hybrid DFT (HSE06) gives substitutional Zn on the Si site near the a-SiO2/a-InGaZnO4 interface, model 2 (5.7 Å into the amorphous SiO2 from interface 2, at a site bonded to 4 O) (remark: one site in one model; shallow levels aren't counted) a stable charge state q at E_F = E_V (amorphous InGaZnO4) of 0.00 e and a thermodynamically stable charge state for E_F at the a-InGaZnO4 CBM of -2 e.

TASK predicts that O interstitial near the amorphous Al2O3/amorphous InGaZnO4 interface (4.1 Å into the amorphous InGaZnO4 from interface 2, bonded to 1 Ga + 1 O + 1 Zn at charge 0, bonded to 1 Al + 2 In + 1 Zn at charge -2) (remark: one site in one model; shallow levels aren't counted; includes a wider rearrangement of the stack; its depth differs with its charge) has a stable charge state q at E_F = E_V (amorphous InGaZnO4) of 0.00 e and a thermodynamically stable charge state for E_F at the a-InGaZnO4 CBM of -2 e.

TASK predicts that C on O's site with added F near the interface of amorphous HfO2 on amorphous InGaZnO4 (0.9 Å into the amorphous InGaZnO4 from interface 1) (remark: one site in one model; shallow levels aren't counted; includes a wider rearrangement of the stack) has a stable charge state q at E_F = E_V (amorphous InGaZnO4) of 5 e and a thermodynamically stable charge state for E_F at the a-InGaZnO4 CBM of 3 e.